{"compound": "MoSeTe", "system": "two-dimensional crystal, -0.75% in-plane uniaxial strain perpendicular to the shortest lattice vector", "method": "PBE", "lowest optical phonon at the zone centre (negative if imaginary) [cm⁻¹]": 133.1}
{"compound": "ScAl3O6", "space_group": "R-3", "method": "MACE-MPA-0+D3(BJ) (machine-learned potential)", "lowest optical phonon at the zone centre (negative if imaginary) [cm⁻¹]": 217.3}
{"compound": "platinum disulfide (PtS2)", "space_group": "No. 164", "system": "+2% uniaxial strain parallel to [1-100]", "method": "MACE-MPA-0+D3(BJ) (machine-learned potential)", "remark": "doubtful: it relaxed to a cell whose proportions differ from the given one's by over 8%", "lowest optical phonon at the zone centre (negative if imaginary) [cm⁻¹]": 272.2}
{"compound": "Mg3S2Se", "space_group": "P3m1", "method": "MACE-MPA-0+D3(BJ) (machine-learned potential)", "lowest optical phonon at the zone centre (negative if imaginary) [cm⁻¹]": 51.01}
{"compound": "AgFeC2O6", "space_group": "No. 148", "system": "ε = -3% along [0001], all other strain components zero", "method": "PET-OMat-S (machine-learned potential)", "remark": "not the ground state", "lowest optical phonon at the zone centre (negative if imaginary) [cm⁻¹]": 105.8}
{"compound": "boron nitride (BN)", "system": "two-dimensional crystal, uniaxial ε = -2.4% along the shortest lattice translation", "method": "PBE", "lowest optical phonon at the zone centre (negative if imaginary) [cm⁻¹]": 799.4}
{"compound": "ZrTiTe4", "system": "two-dimensional crystal, both in-plane lattice constants changed by +2.4%", "method": "PET-OMat-S (machine-learned potential)", "lowest optical phonon at the zone centre (negative if imaginary) [cm⁻¹]": 28.60}
{"compound": "SnSeTe", "system": "sheet", "method": "PBEsol", "lowest optical phonon at the zone centre (negative if imaginary) [cm⁻¹]": 29.34}
{"compound": "B2 ScRu", "space_group": "No. 221", "system": "(111) plane strained biaxially by +3%", "method": "LDA", "lowest optical phonon at the zone centre (negative if imaginary) [cm⁻¹]": 203.1}
{"compound": "Al3B3N4As2", "space_group": "P3m1", "method": "PET-OMAD-S+D3(BJ) (machine-learned potential)", "lowest optical phonon at the zone centre (negative if imaginary) [cm⁻¹]": -110.3}
{"compound": "willemite-II silicon nitride", "system": "-1% uniaxial strain parallel to [111]", "method": "PBEsol", "lowest optical phonon at the zone centre (negative if imaginary) [cm⁻¹]": 271.6}
{"compound": "LuBiAl2O6", "space_group": "No. 123", "system": "external pressure of 5 GPa", "method": "PBE", "lowest optical phonon at the zone centre (negative if imaginary) [cm⁻¹]": -252.2}
{"compound": "Pb2HfTiO6", "space_group": "No. 14", "method": "SevenNet-0+D3(BJ) (machine-learned potential)", "lowest optical phonon at the zone centre (negative if imaginary) [cm⁻¹]": -175.6}
{"compound": "VWCO", "space_group": "No. 156", "method": "PBE", "lowest optical phonon at the zone centre (negative if imaginary) [cm⁻¹]": 87.78}
{"compound": "BaCaMn2O6", "space_group": "No. 225", "method": "PET-OMat-S (machine-learned potential)", "remark": "not the ground state", "lowest optical phonon at the zone centre (negative if imaginary) [cm⁻¹]": -161.9}
{"compound": "B4P2AsSb", "space_group": "No. 25", "system": "ε = +2% along [001], all other strain components zero", "method": "MACE-MPA-0 (machine-learned potential)", "lowest optical phonon at the zone centre (negative if imaginary) [cm⁻¹]": 104.2}